DFT results

Crystal	Symmetry	System	Functional	Remark	Result	lab value
PtPd3Ni2Si3	Amm2	-	DFT (r2SCAN)	-	volume 13.2 Å^3/atom	-
h-MgO (11-20) surface	P6_3/mmc	thickness t = 5.3 Å	DFT (PBE)	-	surface energy 1.16 J/m^2	MgO (Fm-3m): mean surface energy 1 J/m² (298 K, in vacuum or inert gas)
Cd3Hg3Se2Te4	P1	point defect V(Te)× (next to 3 Cd and 1 Hg), 24-atom host supercell	hybrid DFT (HSE06)	-	theoretical largest energy gap near the Fermi level 0.919 eV; theoretical energy gap between occupied and unoccupied states 0.919 eV	-
delta3-MoN	-	point defect W(Mo) (site 2 of 2), on 1 of 16 sublattice sites	optB86b-vdW	doubtful: it includes the strain energy of another functional's geometry	substitution energy E_sub 0.43 eV	-
tsumoite (BiTe)	-	point defect In(Bi) (site 1 of 3), on 1 of 18 sublattice sites	PET-OMat-S (machine-learned potential)	doubtful: it includes the strain energy of another functional's geometry	substitution energy E_sub -0.15 eV	-
9R-ZnS	R3m	-	DFT (PBE)	-	unit-cell edge length a 3.849 Å; length of lattice vector c 28.36 Å	a = 3.82, c = 28.08 Å (9R, hexagonal axes)
InGaTe2 (11-20) surface	R-3m	thickness t = 8.5 Å	DFT (PBE)	-	surface energy 0.19 J/m^2	-
3R-CaSi2 (10-11) surface	R-3m	thickness t = 12.9 Å	revPBE	-	surface energy 0.89 J/m^2	-
rhombohedral NaNbO3	R3c	point defect P(O), on 1 of 18 sublattice sites	DFT (PBE)	doubtful: the moment doesn't fit the electron count, so bands are partly filled on this k-mesh	M_tot per cell 0.680 μ_B; maximum local spin moment 0.274 μ_B	-
LaAu (010) surface	Cmcm	thickness t = 22.7 Å	DFT (PBEsol)	-	surface energy 0.81 J/m^2	-
Y2In2Ga3AlN8	Pm	-	DFT (PBE)	doubtful	harmonic mean of the directional hole effective masses 0.827 m0	-
CoCuAl4	P4/mmm	neutral Co-on-Al antisite, 24-atom cell	DFT (PBEsol)	-	average outward relaxation of the first-neighbor shell around the defect -0.198 Å; largest displacement of a host atom 0.559 Å	-
Zr2Si3Ge	C2	(100) surface, 4.5 Å film	DFT (LDA)	-	theoretical E_gap 0.00 eV	-
Ti2TaNbC4	P2/m	point defect V(Nb)×, 32-atom host supercell	DFT (PBE)	-	average outward relaxation of the first-neighbor shell around the defect 0.046 Å; largest displacement of a host atom 0.081 Å	-
InGaNAs (11-20) surface	P3m1	thickness t = 5.6 Å	DFT (LDA)	-	EA 4.77 eV	-
ZrTi (10-10) surface	P-3m1	thickness t = 7.9 Å	DFT (PBE)	-	workfunction 3.83 eV	-